{"compound": "(Zn, Nb) co-doped BaTiO3 perovskite (1 Zn and 2 Nb on Ti sites per 8 f.u.)", "system": "lowest arrangement found, stress-free, space group Cm, pseudocubic axes a ≤ b ≤ c, single domain at 0 K and fixed strain", "method": "r2SCAN+rVV10 with PBEsol's Born charges and ε∞", "remark": "this method missed its lab check; the cell is polar, so this may be a frozen ferroelectric's response", "large-signal ε_r (E ∥ a, ±1 MV/cm)": 103, "induced polarization P_ind (1 MV/cm, E ∥ a, stiffer sense) [μC/cm2]": 6.39, "dielectric energy density under 1 MV/cm applied in the less polarizable sense along a [J/cm³]": 2.78, "a-axis polarisation induced by a field of 1 MV/cm in the more polarisable sense [μC/cm2]": 11.61, "energy storage density at 1 MV/cm along the a axis, in the softer sense [J/cm³]": 5.05}
{"compound": "BaTiO3 perovskite (1 Sc replacing Ti, 1 H interstitial, 8-f.u. cell)", "system": "lowest arrangement found, stress-free, space group P1, pseudocubic axes a ≤ b ≤ c, single domain at 0 K and fixed strain", "method": "LDA", "remark": "the same calculation in r2SCAN+rVV10 missed its lab check; seems to include a switch that may be irreversible; the cell is polar, so this may be a frozen ferroelectric's response", "large-signal ε_r (E ∥ a, ±1 MV/cm)": 180, "induced polarization P_ind (1 MV/cm, E ∥ a, stiffer sense) [μC/cm2]": 15.68, "dielectric energy density under 1 MV/cm applied in the less polarizable sense along a [J/cm³]": 7.00, "a-axis polarisation induced by a field of 1 MV/cm in the more polarisable sense [μC/cm2]": 15.93, "energy storage density at 1 MV/cm along the a axis, in the softer sense [J/cm³]": 5.38}
{"compound": "Ruddlesden-Popper form of Sr4Zr3O10", "system": "(001) film at 0% biaxial strain, space group P21/c, the ideal Ruddlesden-Popper cell's axes a ≤ b, single domain at 0 K and fixed strain", "method": "LDA", "remark": "not checked against measurements; the Ruddlesden-Popper cell can't hold tilts that may lower it", "out-of-plane dielectric constant between fields of ±1 MV/cm": 20.9, "induced out-of-plane polarisation at a field of 1 MV/cm [μC/cm2]": 1.76, "stored energy density at an out-of-plane field of 1 MV/cm [J/cm³]": 0.88}
{"compound": "(La, Na) co-doped SrZrO3 perovskite (1 La and 1 Na on Sr sites per 8 f.u.)", "system": "lowest arrangement found, stress-free, space group Pm, pseudocubic axes a ≤ b ≤ c, single domain at 0 K and fixed strain", "method": "r2SCAN+rVV10 with PBEsol's Born charges and ε∞", "remark": "not checked against measurements; the cell is polar, so this may be a frozen ferroelectric's response", "large-signal ε_r (E ∥ a, ±1 MV/cm)": 33.8, "induced polarization P_ind (1 MV/cm, E ∥ a, stiffer sense) [μC/cm2]": 2.86, "dielectric energy density under 1 MV/cm applied in the less polarizable sense along a [J/cm³]": 1.42}
{"compound": "Ruddlesden-Popper Ba4Zr3O10", "system": "(001) film at -2% biaxial strain, space group Cmce, the ideal Ruddlesden-Popper cell's axes a ≤ b, single domain at 0 K and fixed strain", "method": "PBEsol", "remark": "not checked against measurements; the Ruddlesden-Popper cell can't hold tilts that may lower it", "out-of-plane dielectric constant between fields of ±1 MV/cm": 31.5, "induced out-of-plane polarisation at a field of 1 MV/cm [μC/cm2]": 2.70, "stored energy density at an out-of-plane field of 1 MV/cm [J/cm³]": 1.34}
{"compound": "rock-salt MgO with 2 Cd for Mg in 16 formula units", "system": "one quasi-random cell, stress-free, space group Fmmm, pseudocubic axes a ≤ b ≤ c, single domain at 0 K and fixed strain", "method": "r2SCAN+rVV10 with PBEsol's Born charges and ε∞", "remark": "not checked against measurements; r2SCAN+rVV10 misses the rise in permittivity seen in real (Be,Mg)O films", "c-axis large-signal dielectric constant κ for a ±1 MV/cm field swing": 11.8, "electric-field-induced polarisation in the c direction at 1 MV/cm [μC/cm2]": 0.96, "energy stored per unit volume in a 1 MV/cm field parallel to c [J/cm³]": 0.48}
{"compound": "Zn-doped rock-salt MgO (2 Zn replacing Mg in 16 formula units)", "system": "one quasi-random cell, stress-free, space group Fmmm, pseudocubic axes a ≤ b ≤ c, single domain at 0 K and fixed strain", "method": "PBEsol", "remark": "not checked against measurements; r2SCAN+rVV10 misses the rise in permittivity seen in real (Be,Mg)O films", "c-axis large-signal dielectric constant κ for a ±1 MV/cm field swing": 11.4, "electric-field-induced polarisation in the c direction at 1 MV/cm [μC/cm2]": 0.92, "energy stored per unit volume in a 1 MV/cm field parallel to c [J/cm³]": 0.46}
{"compound": "rock-salt SrO with 4 Mg for Sr in 16 formula units", "system": "one quasi-random cell, stress-free, space group P1, pseudocubic axes a ≤ b ≤ c, single domain at 0 K and fixed strain", "method": "PBEsol", "remark": "not checked against measurements", "large-signal ε_r (E ∥ a, ±1 MV/cm)": 32.0, "induced polarization P_ind (1 MV/cm, E ∥ a, stiffer sense) [μC/cm2]": 2.62, "dielectric energy density under 1 MV/cm applied in the less polarizable sense along a [J/cm³]": 1.27, "a-axis polarisation induced by a field of 1 MV/cm in the more polarisable sense [μC/cm2]": 2.87, "energy storage density at 1 MV/cm along the a axis, in the softer sense [J/cm³]": 1.43}
{"compound": "perovskite-phase SrTiO3 with Pb occupying 6 of the Sr sites in 8 formula units", "system": "one quasi-random cell, stress-free, space group P4mm, pseudocubic axes a ≤ b ≤ c, single domain at 0 K and fixed strain", "method": "r2SCAN+rVV10 with PBEsol's Born charges and ε∞", "remark": "this method missed its lab check; the cell is polar, so this may be a frozen ferroelectric's response; omits the quantum motion that keeps real SrTiO3 non-polar", "b-axis relative permittivity between −1 and +1 MV/cm": 148, "P(1 MV/cm) − P(0) along b [μC/cm2]": 13.02, "dielectric energy density at an applied field of 1 MV/cm in the b direction [J/cm³]": 6.31}
{"compound": "Cd-doped rock-salt MgO (4 Cd replacing Mg in 16 formula units)", "system": "one quasi-random cell, stress-free, space group P1, pseudocubic axes a ≤ b ≤ c, single domain at 0 K and fixed strain", "method": "PBEsol", "remark": "not checked against measurements; r2SCAN+rVV10 misses the rise in permittivity seen in real (Be,Mg)O films", "c-axis large-signal dielectric constant κ for a ±1 MV/cm field swing": 15.8, "electric-field-induced polarisation in the c direction at 1 MV/cm [μC/cm2]": 1.31, "energy stored per unit volume in a 1 MV/cm field parallel to c [J/cm³]": 0.66}
{"compound": "(Ga, Sb) co-doped anatase TiO2 (1 Ga_Ti + 1 Sb_Ti in 16 f.u.)", "system": "lowest arrangement found, stress-free, space group Pm, the ideal anatase cell's axes a ≤ b, single domain at 0 K and fixed strain", "method": "r2SCAN+rVV10 with PBEsol's Born charges and ε∞", "remark": "this method missed its lab check", "b-axis relative permittivity between −1 and +1 MV/cm": 50.1, "polarisation response to a 1 MV/cm field along b, in the less polarisable sense [μC/cm2]": 4.34, "stored energy density U under an electric field of 1 MV/cm in the less polarizable sense along b [J/cm³]": 2.16, "b-axis polarization induced by a 1 MV/cm field of the softer polarity [μC/cm2]": 4.36, "energy stored per unit volume in a 1 MV/cm field along the softer of the ±b directions [J/cm³]": 2.18}
{"compound": "perovskite-phase PbTiO3 with Zr occupying 2 of the Ti sites in 8 formula units", "system": "one quasi-random cell, stress-free, space group P4mm, pseudocubic axes a ≤ b ≤ c, single domain at 0 K and fixed strain", "method": "PBEsol", "remark": "the same calculation in r2SCAN+rVV10 missed its lab check; functionals give different forms of the perovskite cell; the cell is polar, so this may be a frozen ferroelectric's response", "b-axis relative permittivity between −1 and +1 MV/cm": 116, "P(1 MV/cm) − P(0) along b [μC/cm2]": 10.23, "dielectric energy density at an applied field of 1 MV/cm in the b direction [J/cm³]": 5.01}